Simulation summary

ωB97M-V//r2SCAN+rVV10 run on SiOCH, modeled as methylated amorphous SiO₂ with 2.8 Si-CH₃ and 1.4 OH per nm², reaction Ru(tmm)(CO)3 → Ru(tmm)(CO)2* + CO (Ru(tmm)(CO)3 = tricarbonyl(trimethylenemethane)ruthenium), in-plane cell area 1.45 nm² (remark: r2SCAN+rVV10 missed its lab check on barriers; one patch of a glass that a learned potential made; the slab may have a lower form) finished: activation barrier (from the adsorbed state) = 1.75 eV, transition-state energy (relative to the separated reactants) = 1.11 eV
r2SCAN+rVV10 run on otherwise H-covered Si(001)-2×1 with rebonded SB steps, reaction Si2H6(g) → SiH3* + SiH3* (dissociative adsorption) at two neighbouring rebonded atoms at a step's foot (bare Si and bare Si), 4.73 nm² cell (remark: this method missed its lab check on barriers) finished: activation barrier (from the adsorbed state) = 0.27 eV, transition-state energy (relative to the separated reactants) = -0.12 eV, reverse barrier = 2.62 eV, overall barrier (largest rise from any state to a later one) = 0.27 eV
ωB97M-V//r2SCAN+rVV10 run on beta-Si₃N₄ (0001) surface, 6.0 NH₂/nm² + 6.0 NH/nm², reaction Hf-N-H* + SiH2I2 → Hf-N-SiH2I* + HI (next cycle's ligand exchange; following N-H* + HfCl4 → N-HfCl3* + HCl and then N-HfCl3* + NH3 → N-HfCl2(NH2)* + HCl and then N-HfCl2(NH2)* + NH3 → N-HfCl(NH2)2* + HCl and then N-HfCl(NH2)2* + NH3 → N-Hf(NH2)3* + HCl; the grafted Hf is bonded to one N and two NH2 of the surface), in-plane supercell area 1.50 nm² (remark: r2SCAN+rVV10 missed its lab check on barriers; a higher saddle may lie on the way) finished: activation barrier (from the adsorbed state) = 1.61 eV, transition-state energy (relative to the separated reactants) = -0.40 eV, reverse barrier (from the adsorbed products) = 2.05 eV, overall barrier (largest rise from any state to a later one, desorption included) = 1.95 eV
HSE06-D3(BJ)//r2SCAN+rVV10 run on clean Si₀.₅Ge₀.₅(100)-p(2×2) with buckled dimers, reaction SiH3Me → SiH2Me* + H* (SiH3Me = methylsilane), in-plane cell area 1.22 nm² (remark: r2SCAN+rVV10 missed its lab check on barriers; a lower path may exist; one random arrangement of the alloy) finished: activation barrier (from the adsorbed state) = 0.48 eV, transition-state energy (relative to the separated reactants) = -0.25 eV
r2SCAN on r2SCAN+rVV10 geometries run on Si₅₂N₅₆H₁₆ model of Si-rich a-SiN:H with 13% hydrogen content, reaction Si-N + H2O → Si-OH + H-N of one molecule with one Si-N bond, one representative scissile bond of 1.75 Å making angles of 108° and 125° at N, first shells: 1 H and 3 N around the attacked Si, 3 Si around the leaving N (remark: barely checked against measurements; the glass is a bond-switching model; other bonds change too; probably about 0.2 eV too low, to judge by coupled cluster on molecules; the attacked bond doesn't fully break) finished: activation barrier (from the molecule's lowest state beside the bond) = 1.87 eV